trirutile-type Ta2MgO6, at 300 K | r2SCAN | ω at 50% κph accumulation 68 cm^-1 | ω at 90% κph accumulation 227 cm^-1
lithium barium arsenide (LiBaAs) (P-6m2) | r²SCAN+rVV10 | maximum phonon wavenumber 383 cm^-1 | ωLO,max at Γ 383 cm^-1 | phonon band center 179 cm^-1 | TD derived from the average phonon frequency 344 K | largest gap in the phonon spectrum 156 cm^-1 | zero-point vibrational energy 33.3 meV/atom
yttrium tungsten boride (YWB4) (Pbam), at 600 K | r2SCAN | ω at 50% κph accumulation 94 cm^-1 | ω at 90% κph accumulation 170 cm^-1
NbNdNaKO5 (P4/nmm) | r2SCAN | minimum Nb–O interatomic distance 1.84 Å | minimum Na–O interatomic distance 2.26 Å | minimum Nd–O interatomic distance 2.48 Å | minimum K–O interatomic distance 2.88 Å
La2TeS2 (P-3m1) | r²SCAN+rVV10 | single-axis rms displacement u_rms (La, 298 K) 0.094 Å | single-axis rms displacement u_rms (Te, 298 K) 0.099 Å | single-axis rms displacement u_rms (S, 298 K) 0.099 Å
Zn2MoO4(TeO3) (P21) | r2SCAN | refractive index for light polarized at θ = 53° from z and φ = 180° from x 1.930 | index of refraction for b-polarized light 1.933 | refractive index for light polarized at θ = 37° from z and φ = 0° from x 2.001
lithium copper oxide (LiCuO) (I4/mmm) | r2SCAN | average LO phonon energy 68 meV
strontium yttrium copper sulfide (SrYCuS3) (Cmcm) | r2SCAN (remark: has imaginary modes) | frequency of the most unstable phonon mode -26 cm^-1 | maximum phonon wavenumber 321 cm^-1 | ωLO,max at Γ 321 cm^-1
Hf-Pd-Ga-Bi compound Hf2Pd2GaBi (I-42d) | r2SCAN (remark: without LO-TO splitting) | ω_max(Γ) 200 cm^-1
ordered ZnGeAs0.5P1.5 (C2) | HSE06 + spin-orbit coupling | electrical conductivity per relaxation time σ/τ of the undoped material at 900 K 0.00019 ×10¹⁸ per Ω m s
lanthanum copper antimonide (La2CuSb4) (P-4m2) | PBEsol + spin-orbit coupling | Tc (μ* = 0.10) 0.16 K | Tc (μ* = 0.16) 0.00 K
Rb2AgNbS4 (Fddd) | HSE06 | high-frequency relative permittivity 3.91 | refractive index n 1.98 | linear birefringence 0.273 | R (below Eg) 0.108 | electronic contribution to the polarizability 27.2 Å³ per formula unit